With r²SCAN, we obtain for La12Ru3In2 in I4/mmm a main component Vzz of the EFG tensor at In of 6.37 ×10²¹ V/m², an indium electric field gradient (EFG) asymmetry parameter of 0.99, a magnitude of the In quadrupole coupling constant of 119 MHz and a maximum indium nuclear quadrupole resonance (NQR) frequency of 18.2 MHz.

Calculations on Ac2FeInO6 in C2/m with r²SCAN+U yield a main component Vzz of the EFG tensor at Fe of -0.96 ×10²¹ V/m², an iron electric field gradient (EFG) asymmetry parameter of 0.42, a main component Vzz of the EFG tensor at In of -1.76 ×10²¹ V/m², an indium electric field gradient (EFG) asymmetry parameter of 0.52, a magnitude of the In quadrupole coupling constant of 32.8 MHz and a maximum indium nuclear quadrupole resonance (NQR) frequency of 5.34 MHz.

With r²SCAN, we obtain for EuIr4In2Ge4 in I-42m a main component Vzz of the EFG tensor at Eu of 4.92 ×10²¹ V/m², a europium electric field gradient (EFG) asymmetry parameter of 0.00, a magnitude of the Eu quadrupole coupling constant of 107 MHz, a maximum europium nuclear quadrupole resonance (NQR) frequency of 32.2 MHz, a main component Vzz of the EFG tensor at In of -22.6 ×10²¹ V/m² and an indium electric field gradient (EFG) asymmetry parameter of 0.64.

With r²SCAN+rVV10, we obtain for HgPuH2Cl8 in P-1 a main component Vzz of the EFG tensor at H of 1.86 ×10²¹ V/m², a hydrogen electric field gradient (EFG) asymmetry parameter of 0.05, a magnitude of the H quadrupole coupling constant of 0.129 MHz and a maximum hydrogen nuclear quadrupole resonance (NQR) frequency of 0.098 MHz.